1. tetragonal LiTa3Os4(103) slab (space group I41/amd): r2SCAN E_surf 3.2 J/m^2
2. Hf11Au6N6 (space group Pmmn), (001) surface: r2SCAN E_surf 1.1 J/m^2
3. Zn8Al8BiAs7S8 (space group Cm), (010) surface: r2SCAN E_surf 0.7 J/m^2
4. monoclinic LiAgZn4Al2O8(100) slab (space group Pc): r2SCAN E_surf 1.1 J/m^2
5. tetragonal Th2PaP4(001) slab (space group I-42d): r2SCAN E_surf 1.2 J/m^2
6. orthorhombic Tl3NbS4(010) slab (space group Pnma): r²SCAN+rVV10 E_surf 0.2 J/m^2
7. AgAlSnSe4 (space group Imma), (013) surface: r2SCAN (remark: perhaps lowered by a distortion) E_surf 0.4 J/m^2
8. hexagonal lanthanum antimonide (LaSb) (space group P63/mmc), (0001) facet: r²SCAN+rVV10 E_surf 0.6 J/m^2